Simulation summary

We ran DFT (PBE) on FeNi2O6Te in R3, rhombohedral (+2% (0001) biaxial strain) (remark: not the ground state; doubtful) and found that its magnetic moment per atom is 0.8 μB per atom. We ran r2SCAN meta-GGA on Cr3Li3O8Ti in C2/m, monoclinic and found that its magnetic moment per atom is 0.2 μB per atom. When AgCo in P-6m2, hexagonal is calculated with DFT (PBEsol), the magnetic moment per atom is 0.9 μB per atom. When CoRu in Pm-3m, cubic is calculated with DFT (PBE), the magnetic moment per atom is 0.8 μB per atom. We ran DFT (PBE) on AsFe6Sn in P-6m2, hexagonal (-1% (0001) biaxial strain) and found that its magnetic moment per atom is 1.8 μB per atom. We ran DFT (PBEsol) on CoIr2Ru3 in C2/m, monoclinic (+1% (100) biaxial strain) and found that its magnetic moment per atom is 0.1 μB per atom. We ran revPBE on a 2D sheet of cobalt(II) bromide (uniaxial Δa/a_0 = +2.4%, with a the shortest lattice vector) and found that its magnetic moment per atom is 1.0 μB per atom. When Fe2Hf (MgCu2 type, Fd-3m) at ambient pressure is measured, the saturation moment per atom is 0.973 μB. We ran LDA (VWN) on C14 Fe2Hf in P63/mmc, hexagonal (external pressure of 5 GPa) and found that its magnetic moment per atom is 0.8 μB per atom.